With DFT-HSE06, we obtain for In6AlGaTe7S (Cm) (remark: doubtful: it includes the strain energy of another functional's geometry) a mixing enthalpy with respect to Amm2 In6Ga2Te7S and Amm2 In6Al2Te7S of 0.334 meV per atom.